We ran r²SCAN+rVV10 on InSnBi (Pnma, orthorhombic) and found that its ratio of the second-largest to the largest principal plasma energy is 0.90, its α_sol (flat surface) is 18 %, its daylight transmittance at a film thickness of 200 nm is 0.00 %, its localised surface plasmon Q factor (−ε1/ε2) for 555 nm light is 1.35, its optical reflectivity at a wavelength of 555 nm is 81 % and its ΔR between polarizations at 555 nm is 1 points. We ran r²SCAN+rVV10 on Nd₂Ni₂In (P4/mbm, tetragonal) and found that its ratio of the second-largest to the largest principal plasma energy is 0.78, its α_sol (flat surface) is 38 %, its daylight transmittance at a film thickness of 200 nm is 0.00 %, its localised surface plasmon Q factor (−ε1/ε2) for 555 nm light is 0.17, its optical reflectivity at a wavelength of 555 nm is 58 % and its ΔR between polarizations at 555 nm is 2 points. We ran DFT (r2SCAN) on C40 VSi₂ and found that its ratio of the second-largest to the largest principal plasma energy is 0.67, its α_sol (flat surface) is 51 %, its daylight transmittance at a film thickness of 10 nm is 21 %, its localised surface plasmon Q factor (−ε1/ε2) for 633 nm light is 0.00, its optical reflectivity at a wavelength of 633 nm is 51 % and its ΔR between polarizations at 633 nm is 6 points. When Ti₄ZnBi₂ (I4/mcm, tetragonal) is calculated with r²SCAN+rVV10, the ratio of the second-largest to the largest principal plasma energy is 0.59, the α_sol (flat surface) is 48 %, the daylight transmittance at a film thickness of 200 nm is 0.00 %, the localised surface plasmon Q factor (−ε1/ε2) for 555 nm light is 0.00, the optical reflectivity at a wavelength of 555 nm is 47 % and the ΔR between polarizations at 555 nm is 3 points.